Simulation summary

compound; space group; method; static dielectric constant ε0
Al7P5As2; R3m; GGA-PBEsol; 10.8